First-principles data

[DFT (PBEsol)] Zr3TiO8 (I-42m), neutral Zr vacancy (8-fold site), 24-atom cell: average outward displacement of the defect's nearest neighbors = 0.211 Å, largest displacement of a host atom = 0.353 Å
[DFT (PBE)] 2H-SiC (#186), substitutional nitrogen impurity at the carbon site, 1 out of 18: calculated widest band gap in the vicinity of the Fermi level = 2.386 eV, calculated gap between the highest occupied and lowest unoccupied levels = 0.000 eV [measured: undoped SiC (2H, P63mc): band gap 3.2 eV]